Computed values

When the tetragonal (P42/nmc) phase of HfO2 with cation-site Y on 6.25% of cation sites and anion-site F on 3.12% of anion sites (stress-free, Hf30Y2O62F2 SQS supercell, one configuration) is calculated with r²SCAN+rVV10 (remark: this method missed its lab check; the tetragonal cell is distorted, and is tetragonal only on average; the cell is held, and may deform if free; the atoms moved further after the cell was relaxed, which leaves some stress), the one third of the trace of the static dielectric tensor at fixed strain is 37.1, the smallest eigenvalue of the static εr tensor at zero strain change is 19.3, the intermediate principal component of the static permittivity tensor (clamped) is 36.4 and the largest principal static relative permittivity ε^S is 55.5.
We ran GGA-PBEsol on Ba-doped m-ZrO2 (P21/c), 6.25 cat% Ba, with 3.12% compensating O vacancies (+2% biaxial strain relative to the polar phase's (001) plane, lowest-energy orientation for this phase, one Zr30Ba2O62 SQS cell) (remark: not checked against measurements) and found that its one third of the trace of the static dielectric tensor at fixed strain is 21.0, its static relative permittivity perpendicular to the film, strain fixed, long and twofold axes in-plane is 23.2, its direction-averaged optical permittivity is 5.22, its smallest eigenvalue of the static εr tensor at zero strain change is 17.9, its intermediate principal component of the static permittivity tensor (clamped) is 21.6 and its largest principal static relative permittivity ε^S is 23.3.
When monoclinic (P21/c) ZrO2 with Y on 12.5% of the cation sites and Ta on 12.5% of the cation sites (stress-free, one quasi-random Zr24Y4Ta4O64 cell) is calculated with HSE, the one third of the trace of the static dielectric tensor at fixed strain is 19.9, the smallest eigenvalue of the static εr tensor at zero strain change is 16.5, the intermediate principal component of the static permittivity tensor (clamped) is 20.5 and the largest principal static relative permittivity ε^S is 22.6.
When polar orthorhombic (Pca21) Hf0.5Zr0.5O2 with Ca on 3.12% of the cation sites and compensating vacancies on 1.56% of the O sites ((001) film at -1% biaxial strain, one quasi-random Zr16Hf15CaO63 cell) is calculated with r²SCAN (remark: not checked against measurements), the one third of the trace of the static dielectric tensor at fixed strain is 22.8, the ε⊥ (static, normal to the film plane, fixed strain) is 24.9, the direction-averaged optical permittivity is 4.82, the static k value along the long a-axis at fixed strain is 19.8, the static dielectric tensor component ε22 at constant strain is 23.7 and the polar-axis (c) static dielectric constant, strain-clamped is 24.9.
When TiO2 in the rutile structure with Sn occupying 1 of the Ti sites in 8 formula units ((101) film coherently strained to IrO2, space group P-1, ideal rutile axes, single domain, T = 0 K, constant strain) is calculated with GGA-PBEsol (remark: the same calculation in r2SCAN+rVV10 missed its lab check; for one orientation of the dopants; undoped rutile TiO2 comes out much too soft), the orientationally averaged static dielectric constant is 245, the zero-frequency dielectric constant for E ⊥ film plane is 251, the a-axis static dielectric constant is 311, the static κ along the b axis is 198 and the c-axis static dielectric constant is 225.
We ran r²SCAN on Y-doped m-HfO2 (P21/c), 6.25 cat% Y, with 1.56% compensating O vacancies (0% biaxial strain relative to the polar phase's (001) plane, lowest-energy orientation for this phase, one Hf30Y2O63 SQS cell) (remark: not checked against measurements) and found that its one third of the trace of the static dielectric tensor at fixed strain is 17.5, its static relative permittivity perpendicular to the film plane, strain held fixed, long axis along the normal and twofold axis lying in the plane is 15.1, its direction-averaged optical permittivity is 4.51, its smallest eigenvalue of the static εr tensor at zero strain change is 14.7, its intermediate principal component of the static permittivity tensor (clamped) is 18.9 and its largest principal static relative permittivity ε^S is 19.1.
We ran GGA-PBEsol on perovskite CaTiO3 with 1 Y for Ti and 1 interstitial H in 8 formula units (lowest arrangement found, stress-free, space group P1, pseudocubic axes a ≤ b ≤ c, single domain at 0 K and fixed strain) (remark: the same calculation in r2SCAN+rVV10 missed its lab check; the cell is polar, so this may be a frozen ferroelectric's response; r2SCAN+rVV10 overestimates undoped CaTiO3's permittivity) and found that its orientationally averaged static dielectric constant is 70.8, its a-axis static dielectric constant is 62.7, its static κ along the b axis is 114 and its c-axis static dielectric constant is 35.3.
We ran DFT-LDA on BaTiO3 with the perovskite structure ((001) film clamped to the lattice of SrMoO3, space group Cm, pseudocubic axes a ≤ b, single domain at 0 K and fixed strain) (remark: the same calculation in r2SCAN+rVV10 missed its lab check; the cell is polar, so this may be a frozen ferroelectric's response) and found that its orientationally averaged static dielectric constant is 321, its zero-frequency dielectric constant for E ⊥ film plane is 43.4, its a-axis static dielectric constant is 459, its static κ along the b axis is 459 and its c-axis static dielectric constant is 43.4.
When an anatase TiO2 supercell of 8 formula units with 1 B and 1 Ta substituting for Ti (energetically most favorable arrangement found, stress-free cell (P1), referred to ideal anatase axes with a ≤ b, mechanically clamped single-domain response at 0 K) is calculated with DFT-LDA (remark: the same calculation in r2SCAN+rVV10 missed its lab check; the cell is polar, so this may be a frozen ferroelectric's response), the orientationally averaged static dielectric constant is 34.0, the a-axis static dielectric constant is 39.1, the static κ along the b axis is 40.8 and the c-axis static dielectric constant is 22.1.
When KNbO3 with the perovskite structure ((001) film at +2% biaxial strain, space group Amm2, pseudocubic axes a ≤ b, single domain at 0 K and fixed strain) is calculated with DFT-LDA (remark: the same calculation in r2SCAN+rVV10 missed its lab check; the cell is polar, so this may be a frozen ferroelectric's response), the orientationally averaged static dielectric constant is 43.5, the zero-frequency dielectric constant for E ⊥ film plane is 78.3, the a-axis static dielectric constant is 26.0, the static κ along the b axis is 26.1 and the c-axis static dielectric constant is 78.3.
We ran GGA-PBEsol on lutetium-doped ZrO2 in the polar Pca2_1 phase, Lu on 6.25% of cation sites with compensating V_O on 1.56% of O sites ((111) film, biaxial strain ε = -2%, one quasi-random cation arrangement in a Zr30Lu2O63 cell) (remark: not checked against measurements) and found that its one third of the trace of the static dielectric tensor at fixed strain is 25.1, its ε⊥ (static, normal to the film plane, fixed strain) is 25.7, its direction-averaged optical permittivity is 5.43, its static k value along the long a-axis at fixed strain is 21.2, its static dielectric tensor component ε22 at constant strain is 26.2 and its polar-axis (c) static dielectric constant, strain-clamped is 27.9.
We ran GGA-PBEsol on perovskite CaTiO3 ((001) film at -2% biaxial strain, space group Pm, pseudocubic axes a ≤ b, single domain at 0 K and fixed strain) (remark: the same calculation in r2SCAN+rVV10 missed its lab check; functionals disagree over twofold along one direction; the cell is polar, so this may be a frozen ferroelectric's response; r2SCAN+rVV10 overestimates undoped CaTiO3's permittivity) and found that its orientationally averaged static dielectric constant is 71.1, its zero-frequency dielectric constant for E ⊥ film plane is 58.6, its a-axis static dielectric constant is 76.6, its static κ along the b axis is 78.1 and its c-axis static dielectric constant is 58.6.
We ran HSE on P42/nmc tetragonal ZrO2, Tm on 12.5% of cation sites, compensating O vacancies on 3.12% of O sites (stress-free, Zr28Tm4O62 SQS supercell, one configuration) (remark: the same calculation in r2SCAN+rVV10 missed its lab check) and found that its one third of the trace of the static dielectric tensor at fixed strain is 34.1, its smallest eigenvalue of the static εr tensor at zero strain change is 25.3, its intermediate principal component of the static permittivity tensor (clamped) is 36.8 and its largest principal static relative permittivity ε^S is 40.3.
When Ga-doped m-Hf0.5Zr0.5O2 (P21/c), 6.25 cat% Ga, with 1.56% compensating O vacancies (+2% biaxial strain relative to the polar phase's (001) plane, lowest-energy orientation for this phase, one Hf15Zr15Ga2O63 SQS cell) is calculated with DFT-LDA (remark: not checked against measurements), the one third of the trace of the static dielectric tensor at fixed strain is 18.4, the static relative permittivity perpendicular to the film, strain fixed, long and twofold axes in-plane is 20.6, the direction-averaged optical permittivity is 5.06, the smallest eigenvalue of the static εr tensor at zero strain change is 15.6, the intermediate principal component of the static permittivity tensor (clamped) is 18.9 and the largest principal static relative permittivity ε^S is 20.7.
We ran HSE on the polar Pca2₁ phase of ZrO2 with 12.5 cat.% Y and 6.25 cat.% Mo (stress-free, Zr26Y4Mo2O64 SQS supercell, one configuration) and found that its one third of the trace of the static dielectric tensor at fixed strain is 27.0, its static k value along the long a-axis at fixed strain is 20.9, its static dielectric tensor component ε22 at constant strain is 29.0 and its polar-axis (c) static dielectric constant, strain-clamped is 31.2.
When perovskite SrTiO3:Hf (1 Hf_Ti per 4 f.u.) ((001) film coherently strained to SrRuO3, space group P1, pseudocubic axes a ≤ b, single domain, 0 K, constant strain) is calculated with DFT-LDA (remark: the same calculation in r2SCAN+rVV10 missed its lab check; functionals give different space groups; for one orientation of the dopants; the cell is polar, so this may be a frozen ferroelectric's response; omits the quantum motion that keeps real SrTiO3 non-polar), the orientationally averaged static dielectric constant is 150, the zero-frequency dielectric constant for E ⊥ film plane is 48.3, the a-axis static dielectric constant is 200, the static κ along the b axis is 201 and the c-axis static dielectric constant is 48.3.
When Sr2TiO4 (Ruddlesden-Popper) ((001) film clamped to the lattice of SrMoO3, space group Fmm2, the ideal Ruddlesden-Popper cell's axes a ≤ b, single domain at 0 K and fixed strain) is calculated with DFT-LDA (remark: the same calculation in r2SCAN+rVV10 missed its lab check; functionals disagree on how polar it is; the cell is polar, so this may be a frozen ferroelectric's response; its symmetry isn't settled), the orientationally averaged static dielectric constant is 1540, the zero-frequency dielectric constant for E ⊥ film plane is 16.7, the a-axis static dielectric constant is 2300, the static κ along the b axis is 2300 and the c-axis static dielectric constant is 16.7.
We ran r²SCAN+rVV10 on monoclinic (P21/c) Hf0.5Zr0.5O2 with Ca on 6.25% of the cation sites and W on 6.25% of the cation sites (stress-free, one quasi-random Hf14Zr14Ca2W2O64 cell) and found that its one third of the trace of the static dielectric tensor at fixed strain is 19.7, its smallest eigenvalue of the static εr tensor at zero strain change is 16.0, its intermediate principal component of the static permittivity tensor (clamped) is 21.0 and its largest principal static relative permittivity ε^S is 22.2.
We ran HSE on ZrO2:Ga,Nb (6.25 and 6.25 cat%, respectively) in the monoclinic P21/c phase (stress-free, Zr28Ga2Nb2O64 SQS supercell, one configuration) and found that its one third of the trace of the static dielectric tensor at fixed strain is 20.3, its smallest eigenvalue of the static εr tensor at zero strain change is 16.8, its intermediate principal component of the static permittivity tensor (clamped) is 21.2 and its largest principal static relative permittivity ε^S is 23.0.
We ran r²SCAN+rVV10 on polar orthorhombic (Pca21) HfO2 with Cr on 6.25% of the cation sites and compensating vacancies on 1.56% of the O sites (stress-free, one quasi-random Hf30Cr2O63 cell) and found that its one third of the trace of the static dielectric tensor at fixed strain is 20.4, its static k value along the long a-axis at fixed strain is 18.4, its static dielectric tensor component ε22 at constant strain is 21.9 and its polar-axis (c) static dielectric constant, strain-clamped is 20.9.
We ran DFT-LDA on Sn-alloyed anatase TiO2 with 7 Sn on the Ti sublattice per 8 formula units (single quasirandom cell, relaxed to σ = 0, SG P-42m, ideal anatase axes a ≤ b, one domain, 0 K, constant strain) (remark: the same calculation in r2SCAN+rVV10 missed its lab check) and found that its orientationally averaged static dielectric constant is 11.2, its a-axis static dielectric constant is 12.0, its static κ along the b axis is 12.0 and its c-axis static dielectric constant is 9.46.
When polar orthorhombic (Pca21) ZrO2 with Ga on 6.25% of the cation sites and compensating vacancies on 1.56% of the O sites (stress-free, one quasi-random Zr30Ga2O63 cell) is calculated with r²SCAN+rVV10, the one third of the trace of the static dielectric tensor at fixed strain is 28.3, the static k value along the long a-axis at fixed strain is 21.2, the static dielectric tensor component ε22 at constant strain is 27.8 and the polar-axis (c) static dielectric constant, strain-clamped is 35.9.
We ran HSE on P42/nmc tetragonal ZrO2, Al on 6.25% of cation sites, compensating O vacancies on 1.56% of O sites (stress-free, Zr30Al2O63 SQS supercell, one configuration) (remark: the same calculation in r2SCAN+rVV10 missed its lab check) and found that its one third of the trace of the static dielectric tensor at fixed strain is 45.4, its smallest eigenvalue of the static εr tensor at zero strain change is 19.2, its intermediate principal component of the static permittivity tensor (clamped) is 43.7 and its largest principal static relative permittivity ε^S is 73.4.
When monoclinic (P21/c) Hf0.5Zr0.5O2 with Zn on 3.12% of the cation sites and compensating vacancies on 1.56% of the O sites (clamped to the polar phase's (111) plane at 0% biaxial strain, in its own lowest orientation, one quasi-random Zr16Hf15ZnO63 cell) is calculated with DFT-LDA (remark: not checked against measurements; the monoclinic phase is strongly distorted), the one third of the trace of the static dielectric tensor at fixed strain is 26.6, the clamped out-of-plane static permittivity, long axis ≈55° and twofold axis ≈55° from the film normal, normal within its acute angle is 22.5, the direction-averaged optical permittivity is 5.10, the smallest eigenvalue of the static εr tensor at zero strain change is 17.2, the intermediate principal component of the static permittivity tensor (clamped) is 23.2 and the largest principal static relative permittivity ε^S is 39.3.